Simulation summary

Formula	Symmetry	Case	Theory	Remark	Result
beta-silicon nitride	-	defect pair of the hydrogen interstitial and a titanium-on-silicon substitution, charge 0, spin 1/2, about Cs symmetry, nucleus: Si with 4 N at 1.67 to 1.78 Å, 2.81 Å from the atom with the most spin	PBEsol on HSE06 geometries	-	spin-up minus spin-down electron count in the atom's Voronoi cell 0.013 electrons
antiperovskite Sc3AlC	Pm-3m	r2SCAN structure	LAK	-	Fermi velocity averaged over the Fermi surface 2.96 ×10⁵ m/s
amorphous 3:1:2 indium-gallium-zinc oxide	-	In atom (neighbours O at 2.16, 2.18, 2.20, 2.20, 2.22 and 2.30 Å; nearest metal In at 3.18 Å; 5.02 Å from the defect) at an O vacancy holding one H (charge 0; as H on metal; the missing O was bonded to 3 In and 1 Ga; nearest metals Zn at 1.7 Å, Ga at 1.8 Å, In at 2.5 Å, Zn at 2.9 Å and Zn at 3.5 Å)	DFT (r2SCAN)	a learned potential made the glass; this form is never the stable one in HSE06	s-orbital spin population in the atom's PAW sphere 0.006 electrons; np↑ − np↓ within the atomic PAW sphere 0.004 electrons; d-orbital spin population in the atom's PAW sphere 0.001 electrons
gaseous InCl2(OSiH3)	-	-	PBE0-D3(BJ)	-	distance from the central In to the ligand Cl atom 2.289 Å; distance from the central In to the ligand O atom 1.952 Å; IAO atomic charge at the In centre 1.17 e; Bader partial charge on the In centre 1.73 e
elementary step W(CH3)Br* + * → WBr* + CH3* on W(110)	-	-	r2SCAN+rVV10//rev-vdW-DF2	the same calculation in rev-vdW-DF2 missed its lab check	activation energy from the adsorbed reactant 0.98 eV
the aqueous cleavage of the Sn-O bond of Sn(OH)3-OSn(OH)3 (a cluster model of SnO2) by acetic acid	-	3 further explicit waters, etchant at 1 mol/L, a path on which the metal first binds the new group	B3LYP-D4/C-PCM	this method missed its lab check; the metal has fewer neighbors than in many solids, so may react far more easily than its film; the metal may hold too few waters; ωB97M-V's barriers on metals are below measured ones; forms with a further bridge, which can be much lower, were left out	Gibbs energy change at 25 °C on going from the structure at the foot of the ωB97M-V barrier to the one at its top 62.9 kJ mol⁻¹
surface-hydroxylated m-ZrO2(-111) (4.5 OH_br/nm²)	-	N atom (in C6H18N3O3Zr; bonded to 2 C and Zr) of the adsorbed product of the step O-Zr(NMe2)3* + O3 → O-Zr(NMe2)2(NMeCH2-OOOH)* (earlier: Zr(NMe2)4 binds at O-H and loses NMe2 as HNMe2), surface coverage 0.75 nm⁻²	HSE06 ΔSCF on r2SCAN+rVV10 geometries	its lab check passed, but had no case like this; the product may have lower forms	BE(N 1s) relative to E_vac of the surface prior to adsorption (single-line experimental calibration) 402.39 eV
gas-phase dissociative electron attachment e⁻ + CoMe(CO)2 → Co(CO)2 + CH3⁻	-	-	CCSD(T)//ωB97X-D3(BJ)	not checked against measurements	thermochemical onset at 0 K 1.69 eV